Within transition-state theory on PBEsol, a Zr adatom on Pd(100) (remark: the same calculation in r2SCAN+rVV10 missed its lab check on barriers) is found to have a rate per path of hopping in the easiest direction (25 °C) of 1.3e-09 s⁻¹, a rate per path of hopping in the easiest direction (100 °C) of 2.6e-05 s⁻¹, a rate per path of hopping in the easiest direction (250 °C) of 2.0 s⁻¹ and a rate per path of hopping in the easiest direction (400 °C) of 1000 s⁻¹.
Within LAK on r2SCAN geometries, an O atom (neighbours Zn at 1.95 Å (which has 4 O), Zn at 1.95 Å (4 O), Zn at 2.03 Å (5 O), Zn at 2.29 Å (4 O); 3.33 Å from the defect) at an O vacancy holding one H (charge +1; as H on metal; the missing O was bonded to 1 In and 3 Zn; nearest metals Zn at 2.1 Å, Zn at 2.2 Å, Zn at 2.4 Å, In at 2.4 Å and Zn at 3.1 Å) in amorphous In-Zn oxide (In:Zn = 1:5) (remark: such values missed their lab check; a learned potential made the glass) is found to have a quadrupole coupling C_Q of ¹⁷O of -3.43 MHz and a field-gradient asymmetry η of 0.66.
Within optB88-vdW//rev-vdW-DF2, the elementary step SiI$_{2}$CH$_{3}$* → CH$_{3}$* + SiI$_{2}$* over Mo/Si-terminated MoSi$_{2}$(110) (tetragonal phase) (remark: the same calculation in rev-vdW-DF2 missed its lab check) is found to have an activation barrier from the adsorbed reactant of 1.98 eV.
The reaction Si2H6(g) → SiH3* + SiH3* (dissociative adsorption; SiH3 goes to the Al adatom and SiH3 to the Al rest atom) at an adatom and the nearest rest atom (bare Al and bare Al) on clean AlN(0001)-(2×2) surface with Al adatoms (simulation cell of area 1.00 nm²) was studied in rev-vdW-DF2//r2SCAN+rVV10 (remark: r2SCAN+rVV10 missed its lab check on barriers; one fragment hasn't reached its own site; other bonds change too; the product isn't quite the equation's; the saddle may be that of another motion), where its reverse barrier equals 1.02 eV.
Within r2SCAN with semicore states, the 12 In atoms in amorphous oxide of In and Ga in the atomic ratio 1:5 (pristine, quenched model 7) (remark: such values missed their lab check, which had only other elements; a learned potential made the glass) is found to have a mean size of the quadrupole coupling C_Q of ¹¹⁵In (over all) of 227 MHz, a mean size of the quadrupole coupling C_Q of ¹¹⁵In (over the 4 bonded to 5 O) of 218 MHz and a mean size of the quadrupole coupling C_Q of ¹¹⁵In (over the 6 bonded to 6 O) of 194 MHz.
Within PBEsol on HSE06 geometries, a complex of Ti replacing Si and Ga replacing Si in 4H-SiC (space group P6$_{3}$mc) (4H phase, S = 1/2 center at the Si h site and Si k site, net charge 0 e, local symmetry close to Cs) (remark: probably depends on the cell's size) is found to have a net spin on all the C atoms of 0.90 electrons, a net spin on all the Ga atoms of 0.02 electrons, a net spin on all the Si atoms of 0.08 electrons and a net spin on all the Ti atoms of 0.00 electrons.
A free-standing 0.75 nm diameter [100] nanowire of Ru2Al3 (space group I4/mmm) (10 atoms per repeat, as Al6Ru4, 300 K, current along the wire) was studied in PBEsol on rescaled r2SCAN geometries (remark: not checked against measurements; functionals differ widely on its moments), where its ballistic conductance (Fermi level shifted by -0.2 eV) equals 5.18 G₀, its ballistic conductance (Fermi level shifted by -0.1 eV) equals 5.00 G₀, its ballistic conductance (Fermi level shifted by +0.1 eV) equals 5.99 G₀ and its ballistic conductance (Fermi level shifted by +0.2 eV) equals 5.61 G₀.
The reaction CH3* + H* → CH4(g) (recombinative desorption) at a threefold atom at the trench's edge and the dimer atom that it bears (In-CH3 and As-H) on otherwise clean InAs(001)-β2(2×4) surface (surface supercell of 2.96 nm²) was studied in HSE06-D3(BJ)//r2SCAN+rVV10 (remark: not checked against measurements), where its reaction energy (to the separated products) equals -0.24 eV, its reaction energy (to the adsorbed products, before desorption) equals -0.50 eV and its desorption energy of the gaseous product equals 0.26 eV.
gaseous OsO3F2 (name: difluorotrioxoosmium) was studied in G0W0@ωB97X-D3(BJ)//ωB97X-D3(BJ) (remark: not checked against measurements), where its binding energy of occupied level 7 (counted from the highest, with levels of like energy grouped) equals 18.4 eV, its binding energy of occupied level 8 (counted from the highest, with levels of like energy grouped) equals 18.4 eV, its binding energy of occupied level 9 (counted from the highest, with levels of like energy grouped) equals 18.9 eV, its binding energy of occupied level 10 (counted from the highest, with levels of like energy grouped) equals 31.2 eV, its binding energy of occupied level 11 (counted from the highest, with levels of like energy grouped) equals 32.2 eV and its binding energy of occupied level 12 (counted from the highest, with levels of like energy grouped) equals 36.8 eV.
Pca2₁ HfO$_{2}$ with 3.12% La on cation sites and 1.56% H on anion sites (0 GPa, one Hf$_{31}$LaO$_{63}$H quasirandom supercell, spatially uniform +P to −P switching, cross-plane oxygen motion through Pbcm) was studied in PBEsol (remark: the same calculation in r2SCAN+rVV10 missed its lab check; real films switch at far lower fields), where its intrinsic coercive field from the path's steepest slope (forward) equals 17.7 MV/cm and its intrinsic coercive field from the path's steepest slope (backward) equals 17.7 MV/cm.
Within B3LYP-D4/C-PCM, the fourth intermediate in the aqueous cleavage of the Si-N bond of Si(NH2)2(OH)-N(SiH3)2 (a cluster model of silicon nitride) by H2F3⁻ (3 further explicit waters, etchant at 1 mol/L, associative path; at this point: adduct) is found to have a Si-N distance (bond to the leaving group) of 2.011 Å.
Within harmonic transition-state theory on r2SCAN+rVV10//rev-vdW-DF2, the reaction SiCH3* + H* → CH4* + Si* on Ni/Si-terminated NiSi(010) (axes b < a < c) (remark: the same calculation in rev-vdW-DF2 missed its lab check on barriers) is found to have a log10 of the forward rate constant in s⁻¹ (200 °C, per site at unit coverages) of -9.4, a log10 of the forward rate constant in s⁻¹ (300 °C, per site at unit coverages) of -5.5, a log10 of the forward rate constant in s⁻¹ (400 °C, per site at unit coverages) of -2.7 and a log10 of the backward rate constant in s⁻¹ (300 °C, per site at unit coverages) of -0.9.
fcc Rh Σ9 (221)[1$\bar{1}$0] symmetrical tilt grain boundary with Zn impurity (one impurity atom per 0.87 nm²) was studied in RPBE (remark: the same calculation in r2SCAN missed its lab check), where its segregation energy from a substitutional site in bulk Rh (negative if bound) (most stable site) equals -0.11 eV.
A Zn atom (bonded to 4 O; 2.91 Å from the defect) at an O vacancy with one H 2.0 Å away (charge -1; as H on metal; the missing O was bonded to 1 In and 2 Ga; the metals nearest to the vacant site are Ga at 1.5 Å, In at 1.6 Å, Ga at 2.3 Å, Ga at 3.3 Å and Zn at 3.6 Å) in amorphous indium gallium zinc oxide with an atomic ratio of In:Ga:Zn = 1:4:1 was studied in r²SCAN (remark: such values missed their lab check; a learned potential made the glass; metals trap two of the electrons, and in HSE06 such forms are almost never as stable as charge +1), where its quadrupole coupling C_Q of ⁶⁷Zn equals -21.9 MHz and its field-gradient asymmetry η equals 0.76.
A Ga atom (neighbours O at 1.83, 1.85 and 1.90 Å; H at 1.57 Å; nearest metal Ga at 3.04 Å; 1.57 Å from the defect) at an O vacancy holding one H (charge -1; as H on metal; the missing O was bonded to 2 In and 2 Ga; nearest metals In at 1.9 Å, Ga at 1.9 Å, Ga at 2.1 Å, In at 2.6 Å and Ga at 3.5 Å) in amorphous oxide of In and Ga in the atomic ratio 2:1 was studied in r2SCAN ΔSCF (remark: not checked against measurements; a learned potential made the glass; metals trap two of the electrons, and in HSE06 such forms are almost never as stable as charge +1; without the cell's charged background, about 0.2 eV higher per unit of positive charge), where its core-level Ga 2p binding-energy shift (relative to its element's mean in the defect-free film) equals 0.17 eV.
Bi on N's site in MoN (space group Pnma) (rich limits set by the pure elements or spontaneous vacancies, ignoring other compounds) was studied in optB86b-vdW on r2SCAN geometries (remark: not checked against measurements; the perfect host can distort, which makes this less sure), where its solution energy (Mo-rich, Bi from bulk Bi) equals 9.62 eV and its solution energy (N-rich, Bi from bulk Bi) equals 10.69 eV.